First-principles data

the reactant complex of the gas-phase protolysis RhCl(CO)2 + PH3 → Rh(PH2)(CO)2 + HCl, singlet by ωB97X-D3(BJ) => Rh-Cl bond length (bond that breaks during the reaction) 2.33 Å, MBO of the Rh–Cl bond that breaks in the reaction 0.68, H-P bond length (bond that breaks during the reaction) 1.40 Å, MBO of the H–P bond that breaks in the reaction 0.95, r_Rh–P (bond formed during the reaction) 2.29 Å, Mayer bond order of the Rh–P bond formed in the reaction 0.72
homogeneous gas reaction RhCl(CO)₂ + GeH₂ → Rh(GeH₂Cl)(CO)₂ (bond insertion) by ωB97X-D3(BJ) (remark: the bond is only partly broken in the product) => Rh···Cl distance for the cleaved bond in the product 2.43 Å, Mayer's bond order for the ruptured rhodium-chlorine bond in the reaction product 0.44, length of the new rhodium–germanium bond in the reaction product 2.36 Å, Rh-Ge Mayer BO (bond formed, product) 0.78, length of the new germanium–chlorine bond in the reaction product 2.30 Å, Ge-Cl Mayer BO (bond formed, product) 0.69